Calculated properties

ordered Hf0.8Ti0.2S0.2Se1.8, 2D sheet by HSE06 → ionisation energy 6.14 eV
Ge5Si (10-11) surface (P-62m, hexagonal), 8.8 Å film, hydrogen-capped by LDA → ionisation energy 4.83 eV
InAlS3 (Cmc2_1, orthorhombic), 2D sheet, 2 layers by HISS → ionisation energy 8.00 eV
hexagonal lithium iodate (10-10) surface, 9.4 Å film by vdW-DF-C09 → ionisation energy 6.35 eV
MgCu2In2S5 (0 1 0) surface (Cm, monoclinic), 3.9 Å film by HLE16 → ionisation energy 6.69 eV
ordered CdS0.5Te0.5 (0 1 0) surface (Pmc2_1, orthorhombic), 15.0 Å film by MS1 → ionisation energy 5.27 eV
Sc4GeO8 (1 0 0) surface (C2/m, monoclinic), 10.1 Å film by HSE06 → ionisation energy 9.33 eV
MgIn2Se4 (I-42m), (101) surface, 20.7 Å film by HSE06 → ionisation energy 6.53 eV
MgMn2Cl6 (C2/m, monoclinic), 2D sheet, 2 layers by vdW-DF2 (remark: not the ground state) → ionisation energy 6.98 eV
ordered Hg0.2Zn0.8S0.6Se0.4 (1 0 0) surface (Imm2, orthorhombic), 7.9 Å film by PBEsol → ionisation energy 5.65 eV
silver aluminium oxide, (100)-cut slab, about 11 Å thick by r2SCAN → ionisation energy 5.48 eV
HfSiC2 (0 1 0) surface (Pmc2_1, orthorhombic), 6.2 Å film by LDA → ionisation energy 4.36 eV
Ge2PtS2Te2 (C2/m, monoclinic), 2D sheet, 3 layers by r2SCAN → ionisation energy 5.74 eV
CdIn4Sb4S (11-20) surface (R3m, rhombohedral), 4.5 Å film by PBEsol → ionisation energy 4.92 eV
Cs2KCrBr6 (Fm-3m), (110) surface, 11.8 Å film by PBEsol → ionisation energy 5.36 eV
LaY2ScO6 (0 1 0) surface (Cm, monoclinic), 7.4 Å film by BEEF-vdW → ionisation energy 4.74 eV
CoGeO3 (C2/c), (001) surface, 4.9 Å film by r2SCAN → ionisation energy 5.76 eV
ordered Hf0.4Zr0.6Se1.4Te0.6 (Cm, monoclinic), 2D sheet, 2 layers by r2SCAN → ionisation energy 5.13 eV
Cs2PtH4 (1 0 0) surface (P4_2/mnm, tetragonal), 12.2 Å film by HSE12s → ionisation energy 4.94 eV
Sr2VN3 (C2/c), (001) surface, 12.2 Å film by r2SCAN → ionisation energy 3.95 eV
Pb2CdSTe2 (11-20) surface (P-3m1, trigonal), 13.0 Å film by r2SCAN+rVV10 (remark: doubtful: the cells may differ in a second way, such as a distortion that only some of them made, so their differences needn't come from the stated change) → ionisation energy 5.07 eV
K3InBr4 (1 0 0) surface (I4/mmm, tetragonal), 16.3 Å film by PBEsol → ionisation energy 4.40 eV
ordered Mg0.2Cd0.4Hg0.4S (1 0 0) surface (Imm2, orthorhombic), 8.2 Å film by BEEF-vdW → ionisation energy 6.11 eV
KTlCl4 (0 0 1) surface (I4_1/a, tetragonal), 11.3 Å film by mBEEF → ionisation energy 8.32 eV
Sc3Ga2N5 (Immm), (010) surface, 6.7 Å film by r2SCAN → ionisation energy 4.22 eV
ordered Cs0.5Rb0.5BiS2 (1 0 0) surface (C2, monoclinic), 7.8 Å film by r2SCAN → ionisation energy 4.37 eV
BiIn3Se6 (P21/m), (010) surface, 4.1 Å film by PBEsol → ionisation energy 5.71 eV
ZnCN2 (R-3m), (10-10) surface, 9.3 Å film by HSE06 → ionisation energy 5.68 eV
MgCu2SiS2Se2 (Fmm2), (110) surface, 13.8 Å film by BEEF-vdW → ionisation energy 5.72 eV
ordered AlP0.5As0.5 (11-20) surface (R-3m, rhombohedral), 7.2 Å film by HSE06 → ionisation energy 5.04 eV
SrHN (0 0 1) surface (Cmcm, orthorhombic), 10.8 Å film by mBEEF → ionisation energy 2.94 eV
BaLa2SnO6 (P21/c), (001) surface, 4.4 Å film by r2SCAN → ionisation energy 3.51 eV